| formula | space group | system | functional | remark | A_iso(²⁹Si) [MHz] | ²⁹Si anisotropic HFCC A_aniso (A∥ = A_iso + 2A_aniso) [MHz] |
|---|---|---|---|---|---|---|
| Si2N2O | Cmc2_1, no. 36 | (V_N + C_N) complex, charge -1, spin 1/2, about C1 symmetry, nucleus: Si with 1 O at 1.62 Å and 3 N at 1.70 to 1.72 Å, 2.95 Å from the atom with the most spin | HSE | the isotropic part lacks core polarization | -32.5 | -2.29 |